Computed values

Within r2SCAN on r2SCAN+rVV10 geometries, a Cl atom (bonded to 2 Hf of the surface) of reacted SiMe3Cl (split into C3H9Si (on O) and Cl (on Hf)) on clean (001)-oriented monoclinic HfO2 surface (coverage 0.95 per nm²) (remark: the surface is metastable, as it has a lower form; other products may be lower) is found to have a ground-state partial charge on Cl from Bader analysis of -0.68 e, a Bader charge of Cl with the core hole (hole charge included) of 0.04 e and a change in adsorbate Bader electron population from the ground state to the core-hole state (overestimates electron transfer) of 0.23.
Within r2SCAN on r2SCAN+rVV10 geometries, a Cl atom (bonded to Ta; Cl-Ta 2.44 Å) of intact adsorbed TaCl5 on bare (0001) surface of α-Al2O3 (coverage 0.73 per nm²) is found to have a ground-state partial charge on Cl from Bader analysis of -0.54 e, a Bader charge of Cl with the core hole (hole charge included) of 0.08 e and a change in adsorbate Bader electron population from the ground state to the core-hole state (overestimates electron transfer) of 0.27.
A Cl atom (bonded to Ga; one of 3 alike) of intact adsorbed GaCl3 on hydrogen-passivated Si(100)-2×1 surface with a single H on every dimer atom (coverage 0.85 per nm²) was studied in r2SCAN on r2SCAN+rVV10 geometries (remark: at best metastable, as a reacted form is lower), where its ground-state partial charge on Cl from Bader analysis equals -0.58 e, its Bader charge of Cl with the core hole (hole charge included) equals 0.09 e, its change in adsorbate Bader electron population from the ground state to the core-hole state (overestimates electron transfer) equals 0.15 and its max–min spread in initial-state Cl 2p3/2 chemical shifts among like atoms equals 0.14 eV.
Within r2SCAN on r2SCAN+rVV10 geometries, a Cl atom (bonded to B) of intact adsorbed BCl3 on clean (110) surface of RuAl (coverage 1.00 per nm²) (remark: at best metastable, as a reacted form is lower; a charge-transfer final state, so the main line may lie higher) is found to have a Bader charge of Cl with the core hole (hole charge included) of -0.08 e and a change in adsorbate Bader electron population from the ground state to the core-hole state (overestimates electron transfer) of 0.83.
A Cl atom (in ClGa; bonded to Ga) of reacted GaCl3 (split into ClGa (on Ru) and 2 × Cl (on Ru)) on clean Ru(0001) (coverage 0.99 per nm²) was studied in r2SCAN on r2SCAN+rVV10 geometries (remark: other products may be lower), where its ground-state partial charge on Cl from Bader analysis equals -0.55 e.
A Cl atom (bonded to Al; accepting an H bond from O; one of 2 alike) of intact adsorbed AlMeCl2 on amorphous SiO2 with 4.1 OH per nm² (coverage 0.69 per nm²) was studied in r2SCAN on r2SCAN+rVV10 geometries (remark: one small patch, and a learned potential made the glass; the surface is metastable, as it has a lower form), where its ground-state partial charge on Cl from Bader analysis equals -0.81 e, its Bader charge of Cl with the core hole (hole charge included) equals 0.03 e, its change in adsorbate Bader electron population from the ground state to the core-hole state (overestimates electron transfer) equals 0.08 and its max–min spread in initial-state Cl 2p3/2 chemical shifts among like atoms equals 0.25 eV.
A Cl atom (bonded to Si; accepting an H bond from N; Cl-Si 2.21 Å) of intact adsorbed SiHCl3 on amorphous Si3N4 bearing 4.3 NH2 groups and 4.3 NH groups per square nanometer (coverage 0.86 per nm²) was studied in r2SCAN on r2SCAN+rVV10 geometries (remark: one small patch, and a learned potential made the glass; the surface is metastable, as it has a lower form), where its ground-state partial charge on Cl from Bader analysis equals -0.76 e, its Bader charge of Cl with the core hole (hole charge included) equals 0.00 e and its change in adsorbate Bader electron population from the ground state to the core-hole state (overestimates electron transfer) equals 0.13.
A Cl atom (in Cl3MoO; bonded to Mo, and to Ir of the surface; Cl-Mo 2.51 Å, Cl-surface Ir 2.40 Å) of reacted MoOCl4 (split into Cl3MoO (on Ir) and Cl (on Ir)) on clean Ir(111) (coverage 0.98 per nm²) was studied in r2SCAN on r2SCAN+rVV10 geometries (remark: other products may be lower), where its ground-state partial charge on Cl from Bader analysis equals -0.45 e, its Bader charge of Cl with the core hole (hole charge included) equals 0.02 e and its change in adsorbate Bader electron population from the ground state to the core-hole state (overestimates electron transfer) equals 0.70.